First-principles data

Q: What does SevenNet-l3i5 (machine-learned potential) give for CsOsF6 (R-3m) (-0.5% uniaxial strain along [1-100])?
A: The volume is 19 Å³ per atom.

Q: What does r2SCAN give for CNaO5Pu (P63/mmc, no. 194) (under biaxial strain of +1.2% in the (11-20) plane)?
A: The volume is 13 Å³ per atom.

Q: What does r2SCAN give for PbCdSn2TeSe3 (Fmmm)?
A: The volume is 28 Å³ per atom.

Task: estimate the DD-RSH-CAM result for H-type La2O7Si2.
Answer: calculated smallest direct gap 8.614 eV